First-principles data

F on 1L 1T-PtS2 (one adsorbed atom) | DFT (PBEsol) (remark: the same calculation in r2SCAN+rVV10 missed its lab check on barriers) | minimum activation energy for surface diffusion by hopping: 0.539 eV
aqueous-phase H2O2 oxidation of the Ge-H bond in the Ge(GeH3)(OH)2-H cluster model of Ge, etchant conc. 1 M, 3 added explicit waters, alternate to the lowest path located, single-step oxidation mechanism | PBE0-D3(BJ)/SMD//B3LYP-D4 (remark: this method missed its lab check; ωB97M-V's barriers for Ge and SiGe are far above those from measured etch rates) | Gibbs free energy of activation ΔG‡ at 25 °C for the greatest climb from the reactants or any previously reached minimum: 126.1 kJ mol⁻¹
gaseous Fe(CO)4(PF3), name: tetracarbonyl(trifluorophosphine)iron | binary-encounter-Bethe (BEB) theory on Hartree-Fock orbitals with an ωB97M-V threshold (remark: not checked against measurements; its ionization threshold is unsure) | electron-impact ionisation rate coefficient for Maxwellian electrons at kT = 2 eV: 2.2e-16 m³/s | electron-impact ionisation rate coefficient for Maxwellian electrons at kT = 3 eV: 1.6e-15 m³/s | electron-impact ionisation rate coefficient for Maxwellian electrons at kT = 5 eV: 1.1e-14 m³/s | electron-impact ionisation rate coefficient for Maxwellian electrons at kT = 10 eV: 7.6e-14 m³/s
reaction Cu(Me-amd)* → Cu(CH3NC(CH3)NCH2)* + H* on Al-terminated θ-CuAl2(001) precovered with 16.4 H per nm², 1.46 nm² cell, Me-amd: N,N'-dimethylacetamidinate | harmonic transition-state theory on r²SCAN+rVV10//rev-vdW-DF2 (remark: the same calculation in rev-vdW-DF2 missed its lab check on clean surfaces' barriers; the surface itself rearranges; the layer rearranges into a higher form than its reference, and a lower one may exist; an adsorbed state may be short-lived; it may split as it lands; the barrier may be too high, as the path starts above the reactants' lowest state; the search may have missed a lower arrangement of the layer; may include a further rebuilding of the surface; may be too fast, as any rise to the separated fragments isn't counted) | decadic logarithm of the forward rate coefficient in s⁻¹ at 200 °C: -1.8 | decadic logarithm of the forward rate coefficient in s⁻¹ at 300 °C: 0.6 | decadic logarithm of the forward rate coefficient in s⁻¹ at 400 °C: 2.4
amorphous ternary oxide containing indium and zinc in a mole ratio of 5 to 1, Zn atom (bonded to 4 O at 1.97 to 2.04 Å), quenched sample no. 3, free of defects | HSE06 on r²SCAN geometries (remark: such values missed their lab check; a learned potential made the glass) | ⁶⁷Zn C_Q: 16.7 MHz
P-4m2 phase of GaAlAs2 in which cadmium substitutes for 12.5% of the aluminum atoms (1.4×10²¹ dopants per cm³), neutral dopants arranged periodically in an ordered alloy, cell fixed to the undoped r2SCAN cell | r2SCAN meta-GGA (remark: not checked against measurements) | direction-averaged linear strain of the lattice at zero stress: 0.410 % | c-axis strain ε_c for an unconstrained cell: 0.485 % | basal-plane strain upon cell relaxation: 0.372 % | (Δa/a)/N_dopant: 2.99 Å³ | calculated change in E_g due only to the lattice strain from the dopants: -0.041 eV
pristine copper (100) substrate, intact adsorbed AsH3, at a coverage of 0.99/nm² | r²SCAN on r²SCAN+rVV10 geometries | WF after adsorption: 3.99 eV
an extra B atom in amorphous Ti35Al15N50, in one cell, at the highest saddle of the easiest endless path, with nearby atoms N 1.36, Ti 2.14, Ti 2.21, Ti 2.40 Å away, without zero-point energy | r2SCAN meta-GGA (remark: not checked against measurements; the glass itself settled at a site, which makes this unsure; the glass itself settled at a saddle, which makes this unsure; a most stable site has a host atom moved to another place, and a lower one may have been missed; for H in metallic glasses such barriers are mostly above the measured ones; a learned potential made the glass) | activation energy for diffusion Q_d: 3.30 eV
vacancy on the Ga site near the interface of Al2SiO5 and GaN (0001), 0.8 Å into GaN from interface 1, Ga-face GaN (0001) / Al2SiO5, mixed 3 N, 1 O coordination | HISS (remark: one site in one model; a metastable level in HSE06; a broken-symmetry spin state; the same calculation in HSE06 missed its lab check) | (+1/0) charge transition level above the VBM of GaN: 1.31 eV | (0/-1) charge transition level above the VBM of GaN: 1.84 eV
ZrHfO4 (No. 7), nearest-neighbor Ta_Hf–Va_Zr pair, polar orthorhombic phase, alternating Hf/Zr (001) layers, charge state -1 | r2SCAN meta-GGA | atoms-in-molecules (AIM) charge of one oxygen atom 4.1 Å from the defect's center: -1.25 e | atoms-in-molecules (AIM) charge of one zirconium atom 4.6 Å from the defect's center: 2.67 e | atoms-in-molecules (AIM) charge of one hafnium atom 4.6 Å from the defect's center: 2.66 e | atoms-in-molecules (AIM) charge of one oxygen atom 4.8 Å from the defect's center: -1.31 e | atoms-in-molecules (AIM) charge of one zirconium atom 4.8 Å from the defect's center: 2.63 e | atoms-in-molecules (AIM) charge of one hafnium atom 5.6 Å from the defect's center: 2.65 e
RhSi (Pnma), K migration by the vacancy mechanism, on Si's site, paired with a vacancy of Si, axes b < a < c, rich limits set by the pure elements or spontaneous vacancies, ignoring other compounds | optB86b-vdW on r²SCAN geometries (remark: the same calculation in r2SCAN missed its lab check; diffusion in real samples may be far faster) | E_a for diffusion, equilibrium c_v, Rh-rich: 2.17 eV | E_a for diffusion, equilibrium c_v, Si-rich: 3.73 eV
loss of one F atom from adsorbed MoF6 to the Mo(110) surface, leaving MoF5* and F*, at a CH3 precoverage of 3.6 per nm², supercell area of 1.12 nm² | r²SCAN+rVV10//rev-vdW-DF2 (remark: the same calculation in rev-vdW-DF2 missed its lab check on clean surfaces' barriers; the saddle is mainly another motion than the bond's breaking; the clean surface's value is doubtful; further bonds break past the saddle) | ΔΔE_TS (covered − clean, each vs. gas phase): -0.25 eV
TaP (I41md), cleavage on the (001) plane, NbAs-type structure, cut between atomic planes 1.90 Å apart, with Ta outermost on one side and P on the other | r2SCAN meta-GGA (remark: not checked against measurements; r2SCAN probably overstates the clean faces' magnetism) | rigid W_sep (both faces together, unrelaxed): 5.38 J/m² | ideal cleavage strength (rigid separation): 39.0 GPa | displacement jump at peak traction: 0.6 Å | rigid W_sep per broken bond: 1.85 eV
Ni(Me-amd) adsorbed on Si-terminated NiSi2(111) precovered with 5.2 Cl per nm², 1.15 nm² cell, Me-amd: N,N'-dimethylacetamidinate | RPBE//rev-vdW-DF2 (remark: the same calculation in rev-vdW-DF2 missed its lab check on clean surfaces) | ΔE_form (ref. Ni(s), CH4(g), NH3(g), H2(g)): 4.32 eV | change in E_ads with respect to the pristine surface (positive = less strongly bound): 0.31 eV
first transition state (TS1) in the aqueous reaction of F⁻ with Al(OH)F(H2O)-NHAl(OH)2(H2O) (AlN model cluster, Al-N scission), 3 further explicit waters, etchant at 1 mol/L, a path on which the metal first binds the new group; at this point: Al-F forms and H transfer | ωB97M-V/SMD//B3LYP-D4 | WBI of the Al–N bond to the leaving group: 0.44 | IAO partial charge of the central Al: 1.53 e | charge of the departing N atom in the intrinsic atomic orbital basis: -1.06 e | Wiberg index of the developing Al···F bond: 0.11
N diffusion toward the bulk at the Si/Ti-terminated (131) face of TiSi2 in the C54 phase, axes a < b < c, 1.4 N atoms/nm², from its most stable site up to 2.15 Å deep to that 2.15 to 4.3 Å deep | rev-vdW-DF2 (remark: not checked against measurements; not the effective barrier, as the route passes a lower minimum that would trap the atom) | energy of the saddle point relative to the starting site, without zero-point energy: 1.23 eV